Simulation summary

Formula & System & Theory & Remark & Thermochemical threshold at 0 K [eV] \\
\hline
gas-phase dissociative electron attachment e⁻ + GeHEt → GeEt⁻ + H & - & PBE0-D3(BJ)//ωB97X-D3(BJ) & not checked against measurements & 1.89 \\
gas-phase dissociative electron attachment e⁻ + SH(OEt) → SH + OEt⁻ & - & B2GP-PLYP-D3(BJ)//ωB97X-D3(BJ) & not checked against measurements & 0.87 \\
the gas-phase dissociative electron attachment e⁻ + AlH2(OtBu) → AlH2 + OtBu⁻ & - & PBE0-D3(BJ)//ωB97X-D3(BJ) & not checked against measurements & 3.07 \\
gas-phase reaction e + CH$_{2}$Br → CH$_{2}$ + Br⁺ + 2e & - & r2SCAN-D4//ωB97X-D3(BJ) & not checked against measurements & 15.21 \\
gas-phase ion-pair formation e⁻ + c-C4H2F4 → C4H2F3⁺ (SMILES F[C]1C=CC1(F)F) + F⁻ + e⁻ & parent molecule: 3,3,4,4-tetrafluorocyclobutene & PBE0-D3(BJ)//ωB97X-D3(BJ) & not checked against measurements & 9.45 \\
loss of Cl⁻ from SiHFClI on gas-phase electron attachment to leave neutral SiHFI & - & r2SCAN-D4//ωB97X-D3(BJ) & not checked against measurements & 1.06 \\
loss of F⁻ from OsF$_{2}$ on gas-phase electron attachment to leave neutral OsF & - & ωB97M-V//ωB97X-D3(BJ) & not checked against measurements; includes a large, rough spin-orbit shift & 1.83 \\
gas-phase dissociative ionization e⁻ + Sn(NMe2) → Sn + NMe2⁺ + 2 e⁻ & - & PBE0-D3(BJ)//ωB97X-D3(BJ) & not checked against measurements; an atom's spin-orbit lowering may be too small; a ground state's spin is unsure; the ion is taken intact, though it has a lower isomer & 11.14 \\
gas-phase dissociative electron attachment e⁻ + YCl2(OEt) → YCl2 + OEt⁻ & - & ωB97M-V//ωB97X-D3(BJ) & not checked against measurements & 3.49 \\
gas-phase ion-pair formation e⁻ + GaBr3(PMe3) → GaBr3⁻ + PMe3⁺ + e⁻ & - & PBE0-D3(BJ)//ωB97X-D3(BJ) & not checked against measurements & 7.16 \\
the gas-phase dissociative electron attachment e⁻ + GeMe3(StBu) → GeMe2(StBu)⁻ + CH3 & - & ωB97M-V//ωB97X-D3(BJ) & not checked against measurements & 1.47 \\
gas-phase dissociative electron attachment e⁻ + n-C6H14 → nBu⁻ + C2H5 & parent molecule: hexane & ωB97M-V//ωB97X-D3(BJ) & not checked against measurements & 3.75 \\
the gas-phase ion-pair formation e⁻ + IrMe(CO)2 → Ir(CO)2⁻ + CH3⁺ + e⁻ & - & ωB97M-V//ωB97X-D3(BJ) & not checked against measurements & 10.36 \\
the gas-phase ion-pair formation e⁻ + Ge(OMe)4 → Ge(OMe)3⁻ + OCH3⁺ (rearranged) + e⁻ & - & ωB97M-V//ωB97X-D3(BJ) & not checked against measurements & 8.37 \\
dissociative electron attachment to gas-phase ZrOCl$_{2}$ yielding ZrOCl⁻ + Cl & - & r2SCAN-D4//ωB97X-D3(BJ) & not checked against measurements & 3.56 \\
the gas-phase dissociative electron attachment e⁻ + SnH3(SH) → SnH3 + SH⁻ & - & r2SCAN-D4//ωB97X-D3(BJ) & not checked against measurements & 0.79 \\
the gas-phase dissociative electron attachment e⁻ + ZrCpH3 → ZrCpH2 + H⁻ & - & r2SCAN-D4//ωB97X-D3(BJ) & not checked against measurements & 2.34 \\
the gas-phase dissociative ionization e⁻ + W(NH3) → W + NH3⁺ + 2 e⁻ & - & PBE0-D3(BJ)//ωB97X-D3(BJ) & not checked against measurements; a ground state's spin is unsure & 10.78 \\
the gas-phase dissociative ionization e⁻ + Mo(OH)2 → Mo(OH) + OH⁺ + 2 e⁻ & - & B2GP-PLYP-D3(BJ)//ωB97X-D3(BJ) & not checked against measurements & 17.26 \\
the gas-phase ion-pair formation e⁻ + SiMe2(OMe)2 → SiMe2(OMe)⁺ + OCH3⁻ + e⁻ & - & CCSD(T)//ωB97X-D3(BJ) & not checked against measurements & 9.73 \\
gas-phase dissociative electron attachment e⁻ + GeCl2(NMe3) → GeCl(NMe3) + Cl⁻ & - & ωB97M-V//ωB97X-D3(BJ) & not checked against measurements & 0.61 \\
the gas-phase dissociative ionization e⁻ + AlCl2(AsH3) → AlCl(AsH3)⁺ + Cl + 2 e⁻ & - & CCSD(T)//ωB97X-D3(BJ) & not checked against measurements & 11.02 \\
ionizing electron collision that splits a free MnCl molecule to give Cl + Mn⁺ + 2e & - & CCSD(T)//ωB97X-D3(BJ) & not checked against measurements & 10.87 \\
dipolar dissociation (DD) channel e⁻ + SiFCl$_{2}$I → F⁻ + [SiCl$_{2}$I]⁺ + e⁻ (gas phase) & - & ωB97M-V//ωB97X-D3(BJ) & not checked against measurements & 10.67 \\
gas-phase dissociative ionization e⁻ + Ta(NEt)I3 → TaI3⁺ + NEt + 2 e⁻ & - & B2GP-PLYP-D3(BJ)//ωB97X-D3(BJ) & not checked against measurements & 13.54 \\
the gas-phase dissociative ionization e⁻ + YHEt2 → YEt2 + H⁺ + 2 e⁻ & - & r2SCAN-D4//ωB97X-D3(BJ) & not checked against measurements & 16.64 \\
gas-phase dissociative electron attachment e⁻ + GeCl2(NEt2) → GeCl(NEt2) + Cl⁻ & - & B2GP-PLYP-D3(BJ)//ωB97X-D3(BJ) & not checked against measurements & -1.56 \\
gas-phase ion-pair formation e⁻ + SiH3CH2SiH2Me → SiH3CH2SiH2⁺ (rearranged) + CH3⁻ + e⁻ & parent molecule: 1,3-disilabutane & r2SCAN-D4//ωB97X-D3(BJ) & not checked against measurements & 10.32 \\
gas-phase dissociative ionization e⁻ + GaMe2(StBu) → GaMe(StBu) + CH3⁺ + 2 e⁻ & - & r2SCAN-D4//ωB97X-D3(BJ) & not checked against measurements & 13.03 \\
gas-phase dissociative ionization e⁻ + nacnac → CH3NCCHC(CH3)NCH3 + CH3⁺ + 2 e⁻ & parent molecule: the neutral radical of the N,N'-dimethyl-2,4-pentanediiminato ligand & PBE0-D3(BJ)//ωB97X-D3(BJ) & not checked against measurements & 11.78 \\
gas-phase ion-pair formation e⁻ + RhCp(PF3) → RhCp⁺ + PF3⁻ + e⁻ & - & PBE0-D3(BJ)//ωB97X-D3(BJ) & not checked against measurements; a ground state's spin is unsure & 8.67 \\
process e⁻ + AsO$_{2}$(OH) → AsO$_{2}$ + OH⁻ (dissociative attachment, gas phase) & - & B2GP-PLYP-D3(BJ)//ωB97X-D3(BJ) & not checked against measurements & 1.39 \\